Computed values

DFT-HSE06 gives O₈PbZn₇ [P3m1, no. 156] a computed E_g (direct) of 3.223 eV.
DFT-HSE06 gives chalcopyrite magnesium germanium diphosphide (pressure: 4.5 GPa) a computed E_g (direct) of 1.937 eV. Experimentally, MgGeP2 (sphalerite, F-43m) at ambient pressure has a band gap of 2.0 eV.